free-standing (011) slab of polar orthorhombic (Pca21) Hf<sub>0.5</sub>Zr<sub>0.5</sub>O<sub>2</sub> with 8 cation layers, 1 O²⁻ per 75 Å² in excess on the positive surface with an equal deficit on the negative surface, 1×2 cell, Hf and Zr occupying alternate planes, polar along c | r2SCAN+rVV10 (remark: not checked against measurements) | surface energy (mean of both faces) 1.9 J/m² | energy relative to the bulk monoclinic (P21/c) phase 592.5 meV per cation | energy of the crystal that it was cut from relative to the bulk monoclinic (P21/c) phase 38.7 meV per cation | vacuum level at the polarization's positive face minus that at its negative face -0.18 eV
unsupported 4-cation-layer HfO<sub>2</sub> (111) slab cleaved from the centrosymmetric orthorhombic Pbcn phase, Miller indices referred to a 4.9 × 5.7 × 5.2 Å cell, clean surface | r2SCAN on r2SCAN+rVV10 geometries (remark: not checked against measurements; it may have no barrier to the lower form; only metastable) | surface energy (mean of both faces) 1.5 J/m² | energy relative to the bulk monoclinic (P21/c) phase 651.9 meV per cation | magnitude of the difference between its faces' vacuum levels 0.00 eV
free-standing (112) slab of tetragonal (P42/nmc) ZrO<sub>2</sub> with 12 cation layers, Miller indices referred to a 3.6 × 3.6 × 5.2 Å cell, clean surface | one-shot HSE06 on r2SCAN+rVV10 orbitals and geometries (remark: not checked against measurements) | surface energy (mean of both faces) 1.5 J/m² | energy relative to the bulk monoclinic (P21/c) phase 392.0 meV per cation | energy of the crystal that it was cut from relative to the bulk monoclinic (P21/c) phase 96.6 meV per cation